{"compound": "rhombohedral AlF3", "system": "beryllium replacing aluminum (BeAl)", "method": "DD-RSH-CAM", "minimum Be–F interatomic distance in charge state -1 [Å]": 1.74, "Be off-site displacement, q = -1 [Å]": 0.01}